First-principles data

| compound | functional | correction by diffusion Monte Carlo to the cohesive energy [eV per atom] |
|---|---|---|
| β-silicon nitride | diffusion Monte Carlo on cohesion (with LDA's fixed nodes, against r²SCAN) | 0.09 |